First-principles data

LaOs2Ga2C in No. 123; PET-OMAD-S (machine-learned potential); G_Hill: 87.57 GPa; Hill Young's modulus E_H: 222.9 GPa; elastic modulus C11: 350.8 GPa; elastic modulus C12: 114.9 GPa; elastic modulus C13: 82.30 GPa; elastic modulus C33: 241.8 GPa
WCo3Al2 in No. 123; r2SCAN; unit cell dimension a: 2.741 Å; c: 9.362 Å; crystallographic density D_x: 9.784 g/cm³; mean distance to the closest neighbouring atom: 2.458 Å
MnFe3Ni12 in No. 123, ε_[110] = +0.5%, uniaxial; PBEsol; mean density of states in a window of roughly ±0.4 eV centred on E_F: 0.842 states/eV per atom; near-E_F spin polarization: -38.54 %; maximum site-projected spin moment: 3.223 μB; strain energy per atom: 0.236 meV per atom; axial stress under uniaxial loading (tensile positive): 1.453 GPa
Ag2In3Bi in Fmm2; PET-OMat-S (machine-learned potential) (remark: without LO-TO splitting); maximum zone-center phonon frequency (no LO-TO splitting): 138 1/cm
half-Heusler VCoGe; PBEsol; ΔE_f: -0.4 eV per atom
RhCo3Ni2Ga6 in No. 139; HISS (remark: doubtful); atomic volume: 13 Å^3/atom
UPt2Ge2 in I4/mmm; AM05; mean density of states in a window of roughly ±0.4 eV centred on E_F: 1.652 states/eV per atom; maximum site-projected spin moment: 2.168 μB
MnWN2 in P63/mmc; PBEsol+SOC; total magnetic moment per atom: 0.6 μB per atom
Al2Ti2O7 in C2/c; PBEsol (remark: doubtful); directionally averaged hole effective mass (harmonic mean): 2.806 mₑ
HfSnS4 in No. 12, (100) in-plane biaxial strain of -1.5%; HSE06+D3; atomic volume: 23 Å^3/atom
TiCo5 in No. 8, (010) in-plane biaxial strain of +1.5%; PBEsol; mean density of states in a window of roughly ±0.2 eV centred on E_F: 0.958 states/eV per atom; near-E_F spin polarization: -28.48 %; maximum site-projected spin moment: 1.321 μB; strain energy per atom: 4.812 meV per atom; average in-plane stress (tensile positive): 4.824 GPa
RbCdSbCl6 in No. 149, (0001) in-plane biaxial strain of +1.2%; HSE06; unit cell dimension a: 7.018 Å; c: 7.133 Å; crystallographic density D_x: 2.906 g/cm³; mean distance to the closest neighbouring atom: 2.739 Å; shortest Cl–neighbor distance in the first coordination shell: 2.662 Å; maximum distance from Cl to its first-shell neighbors: 2.667 Å
Ga7AlAs2Sb6 in No. 6, ε_biax = +2.4% in the (001) plane, all other strains zero; WC; theoretical band-gap energy: 0.0 eV
RaVSeO6 in No. 149, external pressure of 6 GPa; r2SCAN; unit cell dimension a: 5.014 Å; c: 5.658 Å; crystallographic density D_x: 6.091 g/cm³; mean distance to the closest neighbouring atom: 1.941 Å; mean bond length between the V site and its 6 nearest neighbours: 1.882 Å
ZrSn3S5Te3 in No. 156; HSE06+D3(BJ) (remark: doubtful: it includes the strain energy of another functional's geometry); ΔE_f: -0.6 eV per atom
Hf4AlC2Se in No. 187, (0001) in-plane biaxial strain of +1.5%; PBEsol; mean density of states in a window of roughly ±0.2 eV centred on E_F: 0.195 states/eV per atom; strain energy per atom: 6.889 meV per atom; average in-plane stress (tensile positive): 4.763 GPa
Ba2MnPtN in No. 123, external pressure of 4 GPa; r²SCAN+rVV10; atomic volume: 23 Å^3/atom
MgGa2HfO6 in No. 146, ε_[0001] = -1.5%, uniaxial; MACE-MPA-0+D3(BJ) (machine-learned potential); strain energy per atom: 1.546 meV per atom; axial stress under uniaxial loading (tensile positive): -3.106 GPa
SrLi2Pt in Cmcm; r2SCAN; atomic volume: 23 Å^3/atom
Sn6SiGe3 in No. 44, external pressure of 2 GPa; GFN1-xTB (tight binding); atomic volume: 28 Å^3/atom
Mg4In3Ga in No. 123; HSE06; mean density of states in a window of roughly ±0.2 eV centred on E_F: 0.330 states/eV per atom
W9Cu in Cmmm; GAM; mean density of states in a window of roughly ±0.2 eV centred on E_F: 0.455 states/eV per atom
silicon carbide in No. 156, ε_biax = +2% in the (11-20) plane, all other strains zero; MACE-MPA-0 (machine-learned potential); strain energy per atom: 14.31 meV per atom; average in-plane stress (tensile positive): 10.43 GPa
Rb2MgF2I2 in No. 139; OFR2; electron effective mass m*: 0.40 mₑ
antimony sulfobromide in No. 156; DD-RSH-CAM; strong optical absorption onset E_onset at 10 μm⁻¹: 2.358 eV; spectral reflectance at 589 nm: 31.50 %; refractive index at 589 nm: 3.555; k at 589 nm: 0.108; refractive index at 193 nm: 1.385; k at 193 nm: 2.527
Ti2NbSiGe5 in No. 5, external pressure of 2 GPa; PBEsol; atomic volume: 15 Å^3/atom
LaYMnRh2 in Pmmm; r2SCAN; atomic volume: 21 Å^3/atom
C6H6IP in No. 11, external pressure of 1 GPa; r²SCAN+D3(BJ)-ATM; directionally averaged hole effective mass (harmonic mean): 1.985 mₑ
Ba2IrS6 in No. 225; MACE-MPA-0 (machine-learned potential); ΔE_f: -0.7 eV per atom
selenium in No. 2, external pressure of 1 GPa; HSE12; theoretical band-gap energy: 1.9 eV; vs measured: Se (P3121) at ambient pressure: band gap 1.8 eV (0 K)
C8H18N2O4 in No. 12, external pressure of 1 GPa; HSE06+D3(BJ); theoretical E_g (direct): 6.949 eV
Nb4GaC2P in No. 187; r2SCAN; mean density of states in a window of roughly ±0.2 eV centred on E_F: 0.357 states/eV per atom